DFT results

* Ge<sub>2</sub>CO<sub>6</sub> in C2, applied [010]–[100] shear of +3%: WC hole mass (harmonic mean over directions) 3.617 m_e
* Al<sub>2</sub>GaBN<sub>4</sub> in Pmm2: DFT-r2SCAN hole mass (harmonic mean over directions) 2.250 m_e
* wurtzite carborundum: DFT-PBEsol hole mass (harmonic mean over directions) 0.723 m_e [experiment: SiC (α, P63mc): hole mass 1 m_e (weighted average)]
* WMoSe4, sheet, +2% biaxial strain in its plane: DFT-PBE hole mass (harmonic mean over directions) 0.509 m_e, energy relative to the unstrained cell 10.04 meV/atom, mean in-plane stress, positive in tension 2.553 N/m
* PbZn4S5 in R3m: PW91 hole mass (harmonic mean over directions) 0.590 m_e
* TiSiC<sub>2</sub> in P6<sub>3</sub>mc, (0001) plane strained biaxially by -3%, remaining dimensions unchanged: DFT-PBE hole mass (harmonic mean over directions) 0.390 m_e, energy relative to the unstrained cell 32.06 meV/atom, mean in-plane stress, positive in tension -15.11 GPa
* ordered Si<sub>0.5</sub>Ge<sub>0.5</sub> in Cm, applied [010]–[001] shear of +1.5%: DFT-PBE hole mass (harmonic mean over directions) 0.142 m_e, energy relative to the unstrained cell 0.790 meV/atom, shear stress 0.744 GPa
* scandium orthoaluminate in R3c: DFT-PBE hole mass (harmonic mean over directions) 1.108 m_e
* ordered InGa<sub>0.5</sub>Al<sub>0.5</sub>O<sub>3</sub> in R3: PBE+D3 hole mass (harmonic mean over directions) 1.950 m_e
* sodium metagermanate in Cmc2<sub>1</sub>: AM05 hole mass (harmonic mean over directions) 3.472 m_e
* TaLi<sub>5</sub>O<sub>5</sub> in C2/m: DFT-PBEsol (remark: doubtful) hole mass (harmonic mean over directions) 1.764 m_e
* ordered CdS<sub>0.1</sub>Se<sub>0.9</sub> in Cm: optB88-vdW hole mass (harmonic mean over directions) 0.156 m_e
* tetragonal thallium indium telluride, applied [100]–[001] shear of +4.5%: DFT-PBEsol hole mass (harmonic mean over directions) 0.419 m_e
* Cd4Zn2SSe5 in P3m1, -1% biaxial strain in the (0001) plane: DFT-PBEsol hole mass (harmonic mean over directions) 0.225 m_e, energy relative to the unstrained cell 1.719 meV/atom, mean in-plane stress, positive in tension -0.944 GPa
* ordered In<sub>0.5</sub>Ga<sub>1.5</sub>O<sub>3</sub> in R3, under biaxial strain of +2.4% in the (0001) plane: DFT-PBEsol hole mass (harmonic mean over directions) 1.964 m_e, energy relative to the unstrained cell 14.59 meV/atom, mean in-plane stress, positive in tension 9.371 GPa
* Ba2ZrTiO6 in Pmm2: LAK (remark: doubtful) hole mass (harmonic mean over directions) 1.368 m_e